Simulation summary

r²SCAN+rVV10 run on amorphous SiO2 surface bearing 4.1 OH groups per nm², reaction C2H3O2* + H2 → AcOH + H* at a full inhibitor layer of acetic acid (bound by AcOH + OH* → C2H3O2* + H2O; 3.4 per nm²), 1.45 nm² of surface per supercell (remark: this method missed its lab check on layers' densities and losses; one patch of a glass that a learned potential made; the slab has a lower form) finished: surface reaction barrier starting from the adsorbed state = 1.68 eV, ETS relative to the separated reactants = 1.58 eV, ΔE_rxn (separated reactants → adsorbed products) = 0.66 eV, ΔE, separated reactants → separated products = 1.15 eV, energy of desorption of the volatile product = 0.49 eV
hybrid DFT (HSE06) run on N_O in amorphous In-Zn oxide (In:Zn = 1:5), at an O position whose bonds to Zn were 1.95, 1.96, 1.96 and 2.01 Å long before the defect was created (remark: a learned potential made the glass; not checked against measurements, and a related check on crystals missed; the RPA puts such levels lower in energy; one site in one model) finished: (+/−) charge transition level below the CBM = 0.61 eV
CCSD(T)//PBE0-D3(BJ) run on the gas-phase reaction SiHBr3 → SiBr2 + HBr (remark: not checked against measurements) finished: enthalpy of reaction at 298 K = 216.7 kJ mol⁻¹
DFT (r2SCAN) run on zinc-blende SiGe (space group F-43m), interstitial Co, an ordered alloy, net spin 2 μB at charge +1 and 3 μB at charge 0 (remark: such values missed their lab check) finished: E_rel (q = +1, from the q = 0 geometry) = 0.01 eV, Huang–Rhys factor in charge state +1, starting from the geometry of charge state 0 = 0.40, energy of the effective phonon mode at charge +1, 1D configuration coordinate for the +1/0 transition = 30 meV, E_rel (q = 0, from the q = +1 geometry) = 0.01 eV, Huang–Rhys factor in charge state 0, starting from the geometry of charge state +1 = 0.39, energy of the effective phonon mode at charge 0, 1D configuration coordinate for the +1/0 transition = 29 meV
DFT (r2SCAN) run on a-InGaZnO4, O atom (bonded to 1 In and 3 Zn at 1.97 to 2.13 Å), quenched structure 5, no defects (remark: such values missed their lab check; a learned potential made the glass) finished: oxygen-17 quadrupolar coupling C_Q = 0.94 MHz, quadrupolar asymmetry parameter ηQ = 0.65
scalar-relativistic r²SCAN run on an isolated pair of neutral Na and Pt atoms, lowest electronic state found, relative to the separate atoms (remark: not checked against measurements; lacks spin-orbit coupling, which matters here) finished: interaction energy ΔE_int at 1.5 Å = 9.155 eV, interaction energy ΔE_int at 1.6 Å = 5.357 eV, interaction energy ΔE_int at 1.8 Å = 1.277 eV, interaction energy ΔE_int at 2 Å = -0.732 eV, interaction energy ΔE_int at 2.2 Å = -1.902 eV
r²SCAN with HSE06 band edges run on Si2CN4 (space group Aea2), S_{N}, on the 8b site with 1 C neighbours at a mean 1.21 Å, with chemical potentials relative to the elements of 0 eV for S and 0 eV for N (remark: the host itself is unstable; the chemical potentials are unsure; not converged with the cell's size; not checked against measurements) finished: formation energy at the VBM for charge state +1 = -0.15 eV, formation energy at the VBM for charge state 0 = 2.48 eV, formation energy at the VBM for charge state -1 = 6.19 eV, formation energy ΔEf with the Fermi level at the center of the bandgap = 2.48 eV
harmonic transition-state theory on r²SCAN+rVV10//rev-vdW-DF2 run on the reaction CHNH2* → CHNH* + H* on Ru(10-15) (remark: the same calculation in rev-vdW-DF2 missed its lab check on barriers) finished: decadic logarithm of the forward rate coefficient in s⁻¹ at 200 °C = 7.1, decadic logarithm of the forward rate coefficient in s⁻¹ at 300 °C = 8.1, decadic logarithm of the forward rate coefficient in s⁻¹ at 400 °C = 8.8, log10 of the reverse rate constant in s⁻¹ at 300 °C, per site at unit coverages = -0.4